Simulation summary

Calculations on HfNbZr2O8 in I-42m, tetragonal with MACE-MPA-0 (machine-learned potential) (remark: without LO-TO splitting) yield an ω_max(Γ) of 656 cm^-1.

Calculations on ordered Sn0.25Si0.75O2 in Fmm2, orthorhombic with PBEsol yield an electron band mass of 0.88 mₑ.

With SevenNet-0 (machine-learned potential), we obtain for Pb2FeNbO6 in P4/mmm, tetragonal (+1% (100) biaxial strain) an atomic volume of 14 Å³ per atom.

Calculations on zinc-blende aluminium phosphide (-0.8% uniaxial strain parallel to [110]) with r2SCAN (remark: without LO-TO splitting) yield an ω_max(Γ) of 442 cm^-1. Measurements on unstrained AlP (F-43m) find a zone-centre TO phonon of 54.3 meV.

Calculations on ordered ZnSe0.5Te0.5 in P2, monoclinic with PBEsol yield a ΔHf of -0.4 eV per atom.

Calculations on LiGaOTe in P3m1, trigonal with SevenNet-l3i5 (machine-learned potential) yield a lowest zone-center optical phonon frequency (negative if imaginary) of -70.01 cm^-1.

With PBE, we obtain for Ca2AuGe in Amm2, orthorhombic an atomic volume of 26 Å³ per atom.

Calculations on a sheet of WSe2 with PBE yield an ionization energy of 5.1 eV.